Calculated properties

monoclinic La₂YAg (C2/m) by DFT (r2SCAN) => density of states within about 0.4 eV of the Fermi level 1.123 states/eV per atom
trigonal Sc₃CuZn₃Si₂ (P31m), neutral Sc-on-Zn antisite defect (Sc_Zn), 27-atom cell by hybrid DFT (HSE06) => density of states within about 0.4 eV of the Fermi level 0.286 states/eV per atom
cubic Fe₃Ge (Pm3̄m), substitutional Ta impurity at the Fe site (Ta_Fe), 1 in 24 by DFT (r2SCAN) => density of states within about 0.4 eV of the Fermi level 0.444 states/eV per atom, spin polarisation near the Fermi level -9.71 %, net spin moment of the cell 59.88 μB, largest spin moment on one atom 2.829 μB
orthorhombic Cu₃Al (Pmmn), substitutional Ag impurity at the Cu site (Ag_Cu) (site 2 of 2), 1 in 24 by DFT (PBEsol) => density of states within about 0.4 eV of the Fermi level 0.305 states/eV per atom
triclinic Pd₃Se₄ (P1̄) by DFT (r2SCAN) => density of states within about 0.4 eV of the Fermi level 0.463 states/eV per atom
purple plague (gold dialuminide), substitutional Nb impurity at the Al site (Nb_Al), 1 in 16 by r²SCAN+SOC => density of states within about 0.4 eV of the Fermi level 0.282 states/eV per atom
trigonal HfZr₃STe₇ (P3m1) by HISS => density of states within about 0.4 eV of the Fermi level 0.100 states/eV per atom
YbNi2B2C (I4/mmm) by r²SCAN+SOC => density of states within about 0.4 eV of the Fermi level 1.572 states/eV per atom
tetragonal ScCo₂NiC (P4/mmm) by optB88-vdW => density of states within about 0.4 eV of the Fermi level 0.677 states/eV per atom
monoclinic Ag₅SnSe₆ (C2/m), neutral Ag vacancy (V_Ag) (site 1 of 3), 36-atom cell by r²SCAN+rVV10 => density of states within about 0.4 eV of the Fermi level 0.428 states/eV per atom
tetragonal V₂Pd₉Al (P4/mmm), substitutional W impurity at the vanadium site (W_V), 1 in 8 by DFT (r2SCAN) => density of states within about 0.4 eV of the Fermi level 0.669 states/eV per atom, spin polarisation near the Fermi level 41.63 %, net spin moment of the cell 9.171 μB, largest spin moment on one atom 1.733 μB
rhombohedral BaPd₂Al (R3̄m), substitutional Pb impurity at the Al site (Pb_Al), 1 in 8 by DFT (r2SCAN) => density of states within about 0.4 eV of the Fermi level 0.466 states/eV per atom